First-principles data

Compound	Symmetry	Method	Remark	Magnetic moment per atom [μB per atom]
cesium vanadium oxide Cs2V3O8	P4bm	r²SCAN+U	the magnetic order is undecided	0.08